Calculated properties

Task: estimate the HSE06 on r2SCAN geometries result for an O atom (bonded to 2 In and 1 Ga at 1.83 to 2.23 Å) in a-InGaZnO4 (cooling rate 270 K/ps) (defect-free, quenched sample 7) (remark: such values missed their lab check; a learned potential made the glass).
Answer: ¹⁷O quadrupolar coupling constant C_Q 5.28 MHz